Compound & Symmetry & Case & Functional & Result \\
\hline
cubic Sc₂O₃ & Ia3̄ & substitutional lead on the scandium site, lattice site of multiplicity 8 and Wyckoff letter a, bonded to 6 O, bond lengths averaging 2.12 Å & DFT-HSE06 & nearest-neighbour distance dNN of Pb (neighbour: O), charge +1 2.15 angstrom; magnitude of the Pb displacement from its lattice site for defect charge +1 0.00 angstrom; nearest-neighbour distance dNN of Pb (neighbour: O), charge -1 2.42 angstrom; magnitude of the Pb displacement from its lattice site for defect charge -1 0.03 angstrom \\
ceria (CeO2) & Fm-3m & Pb on Ce's site & DFT-r2SCAN & nearest-neighbour distance dNN of Pb (neighbour: O), charge +3 2.15 angstrom; magnitude of the Pb displacement from its lattice site for defect charge +3 0.44 angstrom; nearest-neighbour distance dNN of Pb (neighbour: O), charge +2 2.15 angstrom; magnitude of the Pb displacement from its lattice site for defect charge +2 0.36 angstrom; nearest-neighbour distance dNN of Pb (neighbour: O), charge 0 2.32 angstrom; magnitude of the Pb displacement from its lattice site for defect charge 0 0.01 angstrom \\
cubic La₂O₃ & Ia3̄ & substitutional lead on the lanthanum site, lattice site of multiplicity 8 and Wyckoff letter a, bonded to 6 O, bond lengths averaging 2.45 Å & DFT-r2SCAN & nearest-neighbour distance dNN of Pb (neighbour: O), charge +1 2.26 angstrom; magnitude of the Pb displacement from its lattice site for defect charge +1 0.01 angstrom; nearest-neighbour distance dNN of Pb (neighbour: O), charge -2 2.54 angstrom; magnitude of the Pb displacement from its lattice site for defect charge -2 0.43 angstrom; nearest-neighbour distance dNN of Pb (neighbour: O), charge -3 2.54 angstrom; magnitude of the Pb displacement from its lattice site for defect charge -3 0.75 angstrom \\